r2SCAN+rVV10 gives Tb4SiBr6 in Pbam a 400–700 nm absorption cross section per volume of a sphere in water in the small-particle limit of 17 μm²/μm³ and a 700–1350 nm absorption cross section per volume of a sphere in water in the small-particle limit of 9.2 μm²/μm³.
r2SCAN meta-GGA gives Co3NiN in Pm-3m a 400–700 nm absorption cross section per volume of a sphere in water in the small-particle limit of 16 μm²/μm³ and a 700–1350 nm absorption cross section per volume of a sphere in water in the small-particle limit of 5.5 μm²/μm³.
r2SCAN meta-GGA predicts that TiW5 in Cmmm has a 400–700 nm absorption cross section per volume of a sphere in water in the small-particle limit of 11 μm²/μm³ and a 700–1350 nm absorption cross section per volume of a sphere in water in the small-particle limit of 4.0 μm²/μm³.
r2SCAN meta-GGA gives La3Ir2Ge3 in Cmcm a 400–700 nm absorption cross section per volume of a sphere in water in the small-particle limit of 15 μm²/μm³ and a 700–1350 nm absorption cross section per volume of a sphere in water in the small-particle limit of 6.7 μm²/μm³.
r2SCAN meta-GGA gives Hf2Mo3Si4 in P21/c a 400–700 nm absorption cross section per volume of a sphere in water in the small-particle limit of 14 μm²/μm³ and a 700–1350 nm absorption cross section per volume of a sphere in water in the small-particle limit of 5.0 μm²/μm³.
r2SCAN meta-GGA predicts that Ti2RhCu in P4/mmm has a 400–700 nm absorption cross section per volume of a sphere in water in the small-particle limit of 15 μm²/μm³ and a 700–1350 nm absorption cross section per volume of a sphere in water in the small-particle limit of 4.4 μm²/μm³.
r2SCAN meta-GGA predicts that Mo6Co7 μ phase has a 400–700 nm absorption cross section per volume of a sphere in water in the small-particle limit of 9.7 μm²/μm³ and a 700–1350 nm absorption cross section per volume of a sphere in water in the small-particle limit of 2.9 μm²/μm³.
r2SCAN meta-GGA gives PrNi2Si2 in I4/mmm a 400–700 nm absorption cross section per volume of a sphere in water in the small-particle limit of 20 μm²/μm³ and a 700–1350 nm absorption cross section per volume of a sphere in water in the small-particle limit of 9.0 μm²/μm³.
r2SCAN meta-GGA gives HfTaC2 in R-3m a 400–700 nm absorption cross section per volume of a sphere in water in the small-particle limit of 17 μm²/μm³ and a 700–1350 nm absorption cross section per volume of a sphere in water in the small-particle limit of 11 μm²/μm³.
r2SCAN meta-GGA gives ZrMnCo2Ir2Al2 in P-4m2 a 400–700 nm absorption cross section per volume of a sphere in water in the small-particle limit of 8.7 μm²/μm³ and a 700–1350 nm absorption cross section per volume of a sphere in water in the small-particle limit of 3.5 μm²/μm³.
r2SCAN meta-GGA gives Y2Os2Ge2B in C2/m a 400–700 nm absorption cross section per volume of a sphere in water in the small-particle limit of 11 μm²/μm³ and a 700–1350 nm absorption cross section per volume of a sphere in water in the small-particle limit of 5.7 μm²/μm³.
r2SCAN meta-GGA gives BaSi6 in Cmcm a 400–700 nm absorption cross section per volume of a sphere in water in the small-particle limit of 7.2 μm²/μm³ and a 700–1350 nm absorption cross section per volume of a sphere in water in the small-particle limit of 5.1 μm²/μm³.
r2SCAN+rVV10 gives Sr2La4As3O2 in I4/mmm a 400–700 nm absorption cross section per volume of a sphere in water in the small-particle limit of 8.8 μm²/μm³ and a 700–1350 nm absorption cross section per volume of a sphere in water in the small-particle limit of 12 μm²/μm³.
r2SCAN meta-GGA gives CuAu4Zn5 in P4/mmm a 400–700 nm absorption cross section per volume of a sphere in water in the small-particle limit of 18 μm²/μm³ and a 700–1350 nm absorption cross section per volume of a sphere in water in the small-particle limit of 1.2 μm²/μm³.
r2SCAN meta-GGA gives Ti6C5F in C2/m a 400–700 nm absorption cross section per volume of a sphere in water in the small-particle limit of 12 μm²/μm³ and a 700–1350 nm absorption cross section per volume of a sphere in water in the small-particle limit of 9.1 μm²/μm³.
r2SCAN meta-GGA gives Hf4AlC2S in P-6m2 a 400–700 nm absorption cross section per volume of a sphere in water in the small-particle limit of 16 μm²/μm³ and a 700–1350 nm absorption cross section per volume of a sphere in water in the small-particle limit of 5.4 μm²/μm³.
r2SCAN meta-GGA gives SrLa2Rh2 in C2/m a 400–700 nm absorption cross section per volume of a sphere in water in the small-particle limit of 16 μm²/μm³ and a 700–1350 nm absorption cross section per volume of a sphere in water in the small-particle limit of 6.2 μm²/μm³.
r2SCAN meta-GGA gives ordered LaIn1.5Al0.5 in Fmmm a 400–700 nm absorption cross section per volume of a sphere in water in the small-particle limit of 17 μm²/μm³ and a 700–1350 nm absorption cross section per volume of a sphere in water in the small-particle limit of 4.3 μm²/μm³.
r2SCAN meta-GGA predicts that LaSc2Se4 in Cmcm has a 400–700 nm absorption cross section per volume of a sphere in water in the small-particle limit of 2.4 μm²/μm³ and a 700–1350 nm absorption cross section per volume of a sphere in water in the small-particle limit of 9.6 μm²/μm³.
r2SCAN meta-GGA gives Sr2InAl3 in Cm a 400–700 nm absorption cross section per volume of a sphere in water in the small-particle limit of 11 μm²/μm³ and a 700–1350 nm absorption cross section per volume of a sphere in water in the small-particle limit of 3.7 μm²/μm³.
r2SCAN meta-GGA gives BaPtGa4 in Cmcm a 400–700 nm absorption cross section per volume of a sphere in water in the small-particle limit of 18 μm²/μm³ and a 700–1350 nm absorption cross section per volume of a sphere in water in the small-particle limit of 3.5 μm²/μm³.
r2SCAN meta-GGA gives Mo2CoRh in Pmmm a 400–700 nm absorption cross section per volume of a sphere in water in the small-particle limit of 7.9 μm²/μm³ and a 700–1350 nm absorption cross section per volume of a sphere in water in the small-particle limit of 2.7 μm²/μm³.
r2SCAN meta-GGA predicts that Sc5Au4Ga in P4/mmm has a 400–700 nm absorption cross section per volume of a sphere in water in the small-particle limit of 23 μm²/μm³ and a 700–1350 nm absorption cross section per volume of a sphere in water in the small-particle limit of 8.7 μm²/μm³.
r2SCAN+rVV10 gives Ag3Pt3Te8 in R-3m a 400–700 nm absorption cross section per volume of a sphere in water in the small-particle limit of 18 μm²/μm³ and a 700–1350 nm absorption cross section per volume of a sphere in water in the small-particle limit of 7.2 μm²/μm³.